Task: estimate the HSE06 result for a (11-20) film of YPd2Sb (about 11 Å thick (on the ordered crystal's own axes), with Ni for the outermost Pd).
Answer: work function 3.86 eV

Q: What does r²SCAN give for a neutral Ni vacancy in Co3NiP4 (Pm) (32-atom cell)?
A: The electronic density of states near the Fermi level (within about 0.4 eV) is 0.479 states/eV per atom.

Q: What does PBEsol give for Mo substituting for Si in Cu2HgSiS4 (Pmn21) (1 in 4)?
A: The theoretical gap between the highest occupied and lowest unoccupied levels is 0.000 eV.

Task: estimate the PET-MAD-S 1.6 (machine-learned potential) result for the point defect Pb_Ga (5-fold site) in Ba₂CuGa₃Al₄ (#21) (1-in-9 replacement).
Answer: substitution energy 0.54 eV

Task: estimate the MACE-MPA-0 (machine-learned potential) result for a (110) slab of ScHfRuCo (#99) (8.9-Å-thick slab).
Answer: specific surface energy 1.87 J/m2

Task: estimate the r2SCAN+D4 result for AgAl5 (P3m1).
Answer: electronic density of states near the Fermi level (within about 0.4 eV) 0.343 states/eV per atom

Q: What does LDA give for Rh substituting for Mg in MgC2 (P42/mnm) (1 in 16)?
A: The total spin moment m_s of the cell is 1 μ_B and the max. atomic spin moment m_s is 0.579 μ_B.

Task: estimate the PBEsol result for the (11-20) surface of Ti2Cr2CN3 (R-3m) (7.4 Å film) (remark: doubtful).
Answer: magnetization M 0.04 μB/atom

Task: estimate the optB88-vdW result for the point defect Zn_Al (5-fold site) in Y₃Ag₃Al₈ (#12) (1-in-16 replacement).
Answer: electronic density of states near the Fermi level (within about 0.4 eV) 0.321 states/eV per atom

Task: estimate the SCAN+rVV10 result for SrRuIrO6 (P312) (remark: doubtful).
Answer: max. atomic spin moment m_s 1.643 μ_B

Task: estimate the MGGAC result for LiGaSeS (#24).
Answer: E_onset (α = 10 μm⁻¹) 4.444 eV, optical reflectivity at a wavelength of 589 nm 14.67 %, real refractive index (589 nm) 2.241, optical extinction coefficient at a wavelength of 589 nm 0.000, real refractive index (193 nm) 2.643 and optical extinction coefficient at a wavelength of 193 nm 1.376

Q: What does HSE06 give for a (110) slab of Y₄PtIn₃ (#123) (5.0-Å-thick slab)?
A: The electronic density of states near the Fermi level (within about 0.2 eV) is 0.664 states/eV per atom.